1. bare Mo(110), aniline adsorbed, 1.12 nm² cell, gas at 10 Pa: transition-state theory on optB88-vdW//r2SCAN+rVV10 (remark: not checked against measurements) log10 of the equilibrium fractional coverage by the intact molecule, ignoring reactions (250 °C) 0.0
2. gas-phase reaction Cu(acac)(PMe3) → Cu(acac) + PMe3, acac: acetylacetonato: a collision-limit estimate on r2SCAN-D4//PBE0-D3(BJ) (remark: not checked against measurements) log10 of an upper bound on the high-pressure rate constant in s⁻¹ (200 °C) -4.5, log10 of an upper bound on the high-pressure rate constant in s⁻¹ (300 °C) -0.6, log10 of an upper bound on the high-pressure rate constant in s⁻¹ (400 °C) 2.1
3. AlN(10-10), with one OH on each top Al and one H on each top N, after replacing 6.5 OH per nm² by Cl, 0.93 nm² cell: r2SCAN+rVV10 (remark: the starting surface has a lower form) highest occupied level of the slab's upper half (relative to vacuum) -7.04 eV, lowest unoccupied level of the slab's upper half (relative to vacuum) -2.72 eV
4. gaseous PbF⁻, triplet, anion of: lead monofluoride: ωB97X-D3(BJ) Pb-F distance 2.162 Å
5. gas-phase dissociative ionization e⁻ + 4-MeOC6H4NH2 → C6H6NO (SMILES Nc1ccc([O])cc1) + CH3⁺ + 2 e⁻, parent molecule: 4-methoxyaniline: B2GP-PLYP-D3(BJ)//ωB97X-D3(BJ) (remark: this method's mean absolute error is over its lab check's limit; spin-contaminated) thermochemical threshold energy at 0 K 12.24 eV
6. the reaction CH2CCH* → CH2C* + CH* on N/Ti-terminated TiN(100): rev-vdW-DF2 (remark: this method missed its lab check) activation barrier from the adsorbed reactant 1.90 eV
7. otherwise Cl-terminated Ge(001)-(2×1), reaction SiH2Cl2(g) → SiHCl2* + H* (dissociative adsorption) at the two atoms of one dimer (bare Ge and bare Ge), cell cross-section 2.56 nm² parallel to the surface: rev-vdW-DF2//r2SCAN+rVV10 (remark: r2SCAN+rVV10 missed its lab check on barriers) activation barrier (from the adsorbed state) 0.94 eV, transition-state energy (relative to the separated reactants) 0.27 eV, reverse barrier 1.49 eV, overall barrier (largest rise from any state to a later one) 0.94 eV
8. dimerized Si(100)-(2×1) with one terminal Si-H bond per dimer atom, etch step (*Si)SiBr3 → *SiBr + SiBr2(g) (SiBr2 leaving; once the site has reacted with 2 HBr), computational cell spanning 1.18 nm² in the surface plane: transition-state theory on HSE06-D3(BJ)//r2SCAN+rVV10 with a CCSD(T) cluster correction (remark: r2SCAN+rVV10 missed its lab check on barriers; the products lie above the transition state; the saddle may be that of another motion) log10 of the rate constant of crossing the barrier in s⁻¹ (25 °C) -10.6, log10 of the rate constant of crossing the barrier in s⁻¹ (250 °C) -0.4, log10 of the rate constant of crossing the barrier in s⁻¹ (600 °C) 5.0